| Formula | Symmetry | System | Method | Remark | net magnetic moment μ [μB/atom] |
|---|---|---|---|---|---|
| Sr2Au2CoO2Se2 | I4/mmm | - | DFT-LDA | - | 0.25 |
| ZnMoF6 | I4/mmm | - | r2SCAN meta-GGA | - | 0.25 |
| Ti3PtO | Pm-3m | - | DFT (PBEsol) | doubtful | 0.14 |
| Ta2TiWCo8 | P-4m2 | at 4 GPa | DFT-LDA | - | 0.10 |
| VCdI4 | C2/m | - | rev-vdW-DF2 | - | 0.50 |
| Ni2Pt | P-3m1 | on the lattice of Ir2Pt | DFT-LDA | - | 0.56 |
| TiNb2WSe8 | Pmm2 | - | DFT-LDA | doubtful | 0.00 |
| CdMn3Se2Te2 | R3m | - | HSE06 hybrid DFT | not the ground state | 1.88 |